Simulation summary

[HSE06] rhombohedral Al1 In1 Mg1 O4 [R3m], +2% uniaxial deformation along [1-100]: calculated smallest valence-to-conduction band gap at the same k-point = 4.446 eV